Calculated properties

## La$_6$AsP$_3$Se$_2$ [C2], (100) biaxial strain, ε = +2.4%
PET-OMat-S (machine-learned potential) results
energy relative to the unstrained cell: 9.960 meV/atom
mean in-plane stress, positive in tension: 2.341 GPa

## Hf$_3$TiSe$_5$Te$_3$ [P3m1]
r²SCAN+rVV10 results
remark: without LO-TO splitting
top optical phonon: 282 cm⁻¹

## silver sodium indium bromide (Ag$_2$NaInBr$_4$) [P2/m]
rev-vdW-DF2 results
mean electron mass: 0.47 electron masses

## yttrium manganese nickel germanide (Y$_2$MnNi$_3$Ge$_4$) [C222]
r2SCAN meta-GGA results
remark: doubtful: a missing or small moment may come from starting with too little spin, or none
energy of formation: -0.6 eV per atom

## Sn$_2$GeSi [I2$_1$2$_1$2$_1$]
DFT (PBEsol) results
energy of formation: 0.1 eV per atom

## AuAlS2 [R-3m]
DFT (PBEsol) results
lowest optical phonon at the zone centre (negative if imaginary): 86.97 cm⁻¹
mean electronic relative permittivity: 8.085
long-wavelength refractive index (mean over directions): 2.843
birefringence (extraordinary less ordinary index): 0.363

## intermetallic MoWAu$_{10}$ [C2/m]
PBEsol+SOC results
density of states within about 0.4 eV of the Fermi level: 0.807 states/eV per atom
largest spin moment on one atom: 1.570 μB
largest orbital moment on one atom, in size: 0.034 μB

## strontium thorium bromide (SrThBr$_6$) [C2/m]
HSE06+D3(BJ) results
mean electron mass: 0.97 electron masses

## Sc$_4$Sb$_3$S [Cmmm]
DFT (PBEsol) results
remark: without LO-TO splitting
top optical phonon: 263 cm⁻¹

## YSc2AlN4 [Pmmm]
HSE06 hybrid DFT results
volume: 11 Å³ per atom

## TaSnSSe$_3$ [P3m1], applied [11$\bar{2}$0]–[1$\bar{1}$00] shear of +4.5%
rVV10 results
remark: without LO-TO splitting
top optical phonon: 302 cm⁻¹

## Sc2CrN3 [I4/mmm], on the lattice of Sc2TiN3
r²SCAN+rVV10 results
density of states within about 0.2 eV of the Fermi level: 0.059 states/eV per atom
spin polarisation near the Fermi level: 72.86 %
largest spin moment on one atom: 2.818 μB

## NaZr$_2$AsTe$_2$ [R$\bar{3}$m]
HSE06 hybrid DFT results
volume: 25 Å³ per atom

## W$_2$VS$_5$Te [Cm]
rVV10 results
energy of formation: -0.8 eV per atom

## intermetallic Sc$_3$ZnAl$_2$ [P4/mmm]
MACE-MPA-0 (machine-learned potential) results
energy of formation: -0.4 eV per atom

## LuSeO$_3$F [P2$_1$/m]
r²SCAN+rVV10 results
energy of formation: -2.6 eV per atom

## intermetallic MoRh$_2$ [P6$_3$/mmc]
DFT-LDA results
volume: 14 Å³ per atom

## beryllium copper phosphide (BeCuP) [F$\bar{4}$3m]
DFT (PBEsol) results
energy of formation: -0.1 eV per atom

## Al$_6$NP$_5$ [Pmm2]
GFN1-xTB (tight binding) results
volume: 20 Å³ per atom

## Ga$_4$Se$_5$S [Cm]
HSE06 hybrid DFT results
density: 4.238 g/cm³
mean distance to the nearest neighbour: 2.351 Å
lattice constant a: 16.93 Å
lattice constant b: 3.828 Å
lattice constant c: 9.317 Å
β of the conventional cell: 113.6 °

## magnesium platinum oxide (Mg$_2$PtO$_4$) [Cmmm]
DFT (PBEsol) results
static permittivity: 9

## lanthanum scandium phosphide (LaScP$_2$) [P4/mmm], keeping the LaYP$_2$ lattice
DFT (PBEsol) results
theoretical band gap: 0.0 eV

## AlGa$_3$P$_2$As$_2$ [P3m1], under 4 GPa
GFN1-xTB (tight binding) results
lowest optical phonon at the zone centre (negative if imaginary): 41.44 cm⁻¹

## intermetallic Ti$_6$LiZn$_2$Sn$_3$ [C2/m]
rev-vdW-DF2 results
density of states within about 0.4 eV of the Fermi level: 0.891 states/eV per atom

## intermetallic Ta$_4$Mo$_3$Pt [Pmmm]
DFT (PBEsol) results
volume: 16 Å³ per atom

## intermetallic Sc$_2$HfCu [P4/mmm], ε_[001] = -1%, uniaxial
r2SCAN meta-GGA results
lattice constant a: 3.175 Å
lattice constant c: 7.942 Å
density: 6.886 g/cm³
mean distance to the nearest neighbour: 2.902 Å
shortest distance from Sc to its first shell of neighbours: 2.811 Å
longest distance from Sc to its first shell of neighbours: 3.384 Å

## CsRbAuCl [F-43m]
HSE06 hybrid DFT results
energy of formation: -1.1 eV per atom

## Ba4N2HBr [R-3m], +0.75% biaxial strain in the (0001) plane
r²SCANh+SOC results
theoretical band gap: 1.9 eV

## Sr$_2$Ca$_2$SbBiO [I4mm], uniaxial ε_[001] = +2%, ε$_⊥$ = 0
DFT (PBEsol) results
energy relative to the unstrained cell: 2.560 meV/atom
uniaxial stress, positive in tension: 1.429 GPa

## MgZnSSe [P6$_3$mc], under 1 GPa
PET-OMat-S (machine-learned potential) results
mean lattice thermal conductivity at 300 K: 11.79 W/(m K)
lattice thermal conductivity across the c axis at 300 K: 13.60 W/(m K)
lattice thermal conductivity along the c axis at 300 K: 8.175 W/(m K)
mean lattice thermal conductivity at 300 K with a single isotope of each element: 12.31 W/(m K)

## W5Nb3 [Pm]
r2SCAN meta-GGA results
energy of formation: 0.1 eV per atom

## magnesium scandium oxide (MgSc$_2$O) [R$\bar{3}$m]
DFT (PBEsol) results
resistivity times mean free path, ρλ (mean over directions): 19.04 10⁻¹⁶ Ω m²
resistivity times mean free path, ρλ (in the basal plane): 16.72 10⁻¹⁶ Ω m²
resistivity times mean free path, ρλ (along c): 26.39 10⁻¹⁶ Ω m²
Poisson's ratio (Hill average): 0.276
longitudinal speed of sound in a polycrystal: 6.532 km/s
transverse speed of sound in a polycrystal: 3.631 km/s